Calculated properties

gaseous diethylzinc (ZnEt2), Zn atom (bonded to 2 C), isolated molecule by HSE06 ΔSCF on r2SCAN+rVV10 geometries (remark: its lab check passed, but lacked some of these elements) => core-level Zn 2p3/2 binding-energy shift (relative to Zn bonded to 2 C in gaseous ZnMe2) -0.28 eV
SrCdGe (strontium cadmium germanide) [Pnma, #62], crystal structure from r2SCAN, cell edges b, a, c in order of increasing length by LAK + Boltzmann transport with a constant mean free path (remark: the same calculation in r2SCAN missed its lab check; its Fermi surface is small, so slight doping could change this greatly; the mean Hall coefficient's sign depends on the scattering that is assumed) => ordinary Hall coefficient R0 at 295 K in a weak field parallel to a (negative for electron-like carriers) -63.5 ×10⁻¹⁰ m³/C, weak-field ordinary Hall coefficient at 295 K with the magnetic field along the b axis -47.8 ×10⁻¹⁰ m³/C, RH (ordinary, B → 0, B ∥ c, T = 295 K, negative if electron-like) 9.93 ×10⁻¹⁰ m³/C, direction-averaged ordinary low-field Hall coefficient RH at 295 K (negative for electrons) -33.8 ×10⁻¹⁰ m³/C
monoclinic HfO2, gold-on-hafnium substitution, charge +2, spin 1/2, about C1 symmetry, nucleus: O with 1 Au at 2.07 Å and 3 Hf at 2.23 to 2.54 Å, 2.55 Å from the atom with the most spin by hybrid DFT (HSE06) => ¹⁷O principal hyperfine coupling constant (smallest in magnitude) -1.71 MHz, intermediate-magnitude principal value of the ¹⁷O hyperfine tensor -2.80 MHz, ¹⁷O principal hyperfine coupling constant (largest in magnitude) -30.7 MHz, core correction A1c to the ¹⁷O Fermi-contact hyperfine coupling 8.19 MHz
two-atom system of uncharged Li and Re in free space, lowest-energy spin-unrestricted solution found by scalar-relativistic LDA (remark: unlike r2SCAN's) => number of unpaired electrons (nα − nβ) at r = 0.9 Å 2, number of unpaired electrons (nα − nβ) at r = 1 Å 2
the reaction SiI2CH3* → CH3* + SiI2* on Si-terminated ZrSi2(021) (axes c < a < b) by harmonic transition-state theory on RPBE//rev-vdW-DF2 (remark: only an estimate, as no saddle converged) => log10 of the rate constant of the forward reaction in s⁻¹ at 200 °C -2.5, log10 of the rate constant of the forward reaction in s⁻¹ at 300 °C 0.1, log10 of the rate constant of the forward reaction in s⁻¹ at 400 °C 2.0, log10 of the backward rate constant in site⁻¹ s⁻¹ at 300 °C and unit coverages -2.9
reaction Mo(N(CH3)2)4* + O* → Mo(CH3NCH2)(N(CH3)2)3* + OH* on Mo(110) by rev-vdW-DF2 (remark: this method puts whole depositions too far uphill) => reaction energy for separately adsorbed reactants and products -0.09 eV
AlN(10-10) fully covered with Al–NH2 and N–H groups (one adsorbate per top-layer Al or N), band of the antisymmetric N-H stretch of NH2 bonded to Al and Hf (one mode per cell) at the reacting site after the step N-H* + HfCl4 → N-HfCl3* + HCl, A_cell = 0.9 nm² by r2SCAN+rVV10 (remark: noisy force constants; the product may have lower forms) => Cartesian IFC between the bonded atoms in the bond direction 39.0 eV/Å²
B4C [Cm, #8], hydrogen-on-carbon substitution, lattice site of multiplicity 2 and Wyckoff letter a, bonded to 4 B, bond lengths averaging 1.56 Å by hybrid DFT (HSE06) (remark: this method missed its lab check on levels) => 300 K emission peak width (FWHM) for capture of a CBM electron by the 0 charge state 0.56 eV
amorphous InGaZnO4 of low density (5.53 g/cm³), Zn atom (neighbours O at 1.85, 1.85 and 2.11 Å; H at 1.82 Å; nearest metal Zn at 2.92 Å; 1.82 Å from the defect) at interstitial H (charge 0; as H on metal; nearest metals Zn at 1.8 Å, Zn at 1.8 Å, Zn at 2.8 Å, Ga at 3.1 Å and Ga at 3.1 Å) by HSE06 on r2SCAN geometries (remark: a learned potential made the glass; the structure isn't a minimum in HSE06; this form is never the stable one in HSE06) => integrated s spin density within the atom's PAW sphere -0.006 electrons, p spin population ρp inside the atom's PAW sphere 0.025 electrons, nd↑ − nd↓ in the atom's PAW sphere 0.042 electrons
amorphous Si3N4 surface with 4.3 NH2 nm⁻² and 4.3 NH nm⁻², pinacolborane adsorbed, slab cell with a surface area of 1.16 nm² by r2SCAN+rVV10 (remark: not checked against measurements; one patch of a glass that a learned potential made; the slab has a lower form) => adsorption energy of the intact molecule, negative when bound -0.94 eV
HfO2 on In-terminated InAs(001), model's 9 In atoms bonded to two As and two O in the InAs in a stack by PBEsol on HSE06 geometries (remark: atoms' shifts narrowly missed their lab check; one small model of the interface) => ⟨ΔEB⟩ of In 3d (initial state, zero at the mean line inside the InAs) -0.27 eV, minimum initial-state In 3d core-level shift relative to the mean line inside the InAs -0.62 eV, highest initial-state In 3d core-level shift with respect to the mean in the InAs interior 0.06 eV
In/1T-PtSe2 monolayer with one upper-face Se monovacancy (one In atom, no substrate) by HSE06+rVV10 on r2SCAN+rVV10 geometries (remark: the same calculation in r2SCAN+rVV10 missed its lab check; may not be converged) => Eb at the lowest-energy site, relative to the free atom (positive = bound) 3.25 eV, relative energy of the deepest site (zero: adatom on pristine sheet) -1.53 eV
gas-phase reaction SeCl(OEt) → SeCl + OEt by ωB97M(2)//PBE0-D3(BJ) (remark: not checked against measurements) => bond dissociation enthalpy at 298 K 238.6 kJ/mol
amorphous SiO2 with 4.1 OH per nm², reaction O-H* + Ru(chd)(CO)3 → O-Ru(CO)3(chd·H)* (Ru(chd)(CO)3 = tricarbonyl(1,3-cyclohexadiene)ruthenium), 1.45 nm² cell by optB88-vdW//r2SCAN+rVV10 (remark: not checked against measurements; one patch of a glass that a learned potential made; the slab has a lower form) => reaction energy before product desorption, relative to the separated reactants -0.90 eV
CaF2 [Fm-3m], fluorite-type structure, in shear on (001) along [100], other stresses relaxed by DFT (PBEsol) (remark: past the first instability in r2SCAN) => τ_true(γ = 45.5%) 9.89 GPa, τ_true(γ = 49%) 9.55 GPa
substitutional Au on the W site in amorphous W4N, unweighted average over sites by RPBE on r2SCAN geometries (remark: not checked against measurements; a learned potential made the glass; only 2 sites gave a value; sites were chosen for an easy hop of the host's atom) => impurity–vacancy binding energy with a neighboring V_W (positive values mean attraction) 0.47 eV, Em into a neighbouring V_W 0.44 eV, difference in vacancy-mediated diffusion activation energy from W self-diffusion, taken as barrier difference less vacancy binding energy -0.91 eV
MoSi2 (molybdenum silicide) [I4/mmm, #139], (110) surface plane, axes: 3.2 × 3.2 × 7.9 Å by optB88-vdW//rev-vdW-DF2 (remark: not checked against measurements) => electron work function 4.42 eV; vs lab value: MoSi2 (I4/mmm): work function = 4.73 eV
aqueous oxidation of the Si-Si bond of Si(AsH2)(SiH3)(OH)-SiH3 (a cluster model of silicon with arsenic) by HO2⁻, with 3 extra water molecules treated explicitly, 1 mol L⁻¹ etchant, oxidation via a multistep mechanism by ωB97M-V/C-PCM//B3LYP-D4 (remark: this method missed its lab check) => Gibbs free energy barrier at 25 °C (largest rise from the reactants or any preceding minimum) 28.3 kJ/mol, log10 of the per-bond transition state theory rate in s⁻¹ at 25 °C in 1 M etchant 7.8
cubic BAs, ruthenium-on-boron substitution, defect charge +1, concentration 1e20 cm⁻³, carrier-phonon scattering not included by PBEsol (partly with r2SCAN force constants) + T-matrix and Boltzmann transport (remark: the same calculation in r2SCAN missed its lab check on dopants that give free carriers; from a small supercell, whose images affect the defect strongly) => phonon thermal conductivity at 300 K with the defect's mass mismatch but unchanged force constants 169 W/m·K, lattice thermal conductivity at 300 K with defect scattering from force-constant changes only 197 W/m·K
gas-phase reaction Te(OMe)2 + NH3 → Te(NH2)(OMe) + MeOH by PBE0-D3(BJ) (remark: not checked against measurements) => enthalpy of reaction at 298 K 1.8 kJ/mol, molar reaction entropy Δ_rS_m at 298 K and 1 bar 20 J/(mol K)
β-Ga2O3, gold-on-gallium substitution, charge +2, on the Ga site with 6 O at 1.94 to 2.07 Å, atom: Au with 6 O at 1.99 to 2.03 Å, part of the defect by DFT (r2SCAN) => net Bader charge on Au in the ground state 1.65 e
amorphous In-Ga-Zn oxide (In:Ga:Zn = 2:2:1), O atom (bonded to 2 Ga and 1 Zn; 3.33 Å from the defect) at interstitial H (charge +1; as a hydroxyl; nearest metals Ga at 2.3 Å, Zn at 2.5 Å, Zn at 2.9 Å, In at 3.0 Å and In at 3.1 Å) by HSE06 on r2SCAN geometries (remark: such values missed their lab check; a learned potential made the glass) => ¹⁷O quadrupolar coupling constant C_Q 5.67 MHz
O-site vacancy in 1:2 Ga:Zn amorphous oxide (cation atomic ratio), 156-atom supercell, sample 3 by HISS (remark: a learned potential made the glass; not checked against measurements) => depth of the thermodynamic transition level ε(+2/0) below the CBM, using the most stable site for each charge 0.61 eV
gas-phase reaction Hf(NMe2)3(OtBu) → Hf(NMe2)3(OH) + Me2C=CH2 by ωB97M(2)//PBE0-D3(BJ) (remark: not checked against measurements) => one-step enthalpy of the transition state relative to the reactants at 298 K 257.1 kJ/mol